Calculated properties

* HgZnSeTe [R3m]: DFT-LDA a 4.239 angstrom, cell length c 21.14 angstrom, ρ 7.157 g/cm3, mean nearest-neighbor separation 2.560 angstrom, separation of the closest pair of atoms 2.526 angstrom
* ordered PdPtGe0.5Si1.5 [Pm, #6]: WC calculated band gap 0.00 eV
* CrWNb2N2 [P4mm, #99], (110)-oriented surface, 8.7 Å film: GGA-PBE (remark: doubtful) mean nearest-neighbor separation 2.077 angstrom, extent of the slab's atomic coordinates along the surface normal 6.923 angstrom, separation of the closest pair of atoms 1.935 angstrom
* CrCuBr4 [P2/m, #10], S at the Br position (next to 1 Cr and 2 Cu), 1 in 16: rVV10 a 5.996 angstrom, length of lattice vector b 3.698 angstrom, cell length c 6.671 angstrom, average distance from the impurity site to the 3 nearest atoms 2.267 angstrom, change in cell volume per atom -0.909 %
* AlGaSbBi [I212121, #24]: GGA-PBE average distance from Al to its 4 nearest neighbors 2.741 angstrom
* AgGaO2 [P3m1], (11-20) surface, 6.3 Å film: GGA-PBE VBM depth below vacuum 6.10 eV
* NbTaO5 [P21/m, #11], (010)-oriented surface, 7.7 Å film: GGA-PBE electron affinity χ 4.01 eV
* Si2CGe [R3m, #160]: GFN1-xTB (tight binding) electronic DOS in a window of about ±0.4 eV centered on the Fermi energy 0.183 states/eV per atom